DFT results

Mn2VPO7 (Cm) | PBEsol+U (remark: doubtful: it includes the strain energy of another functional's geometry) | enthalpy of mixing ΔH_mix from the C2/m end members Mn2V2O7 and Mn2P2O7 -12.21 meV/atom